Calculated properties

formula & system & theory & remark & result \\
\hline
uncoated RuO2(110) substrate & ordered monolayer of C6H6O (R-OH → RO* + H*, R = phenyl, H* on a surface anion), 5.1 molecules per nm², 2 per cell & rev-vdW-DF2 & r2SCAN+rVV10's magnetism here may be an artefact; without spin, though the layer may be magnetic & number of adsorbate–surface bonds averaged over the molecules 1 per molecule; mean d(O_mol–Ru_surf) 2.06 Å \\
4H-SiC(0001), with one OH on each top Si atom & ordered monolayer of the aminosilane C10H17NSi (O-H* + R-SiMe2(NMe2) → O-SiMe2R* + HNMe2, R = phenyl), 3.05 molecules per nm², 2 per cell & rev-vdW-DF2 & on the hexagonally stacked one of this polytype's two terraces & number of adsorbate–surface bonds averaged over the molecules 1 per molecule; mean d(Si_mol–O_surf) 1.69 Å \\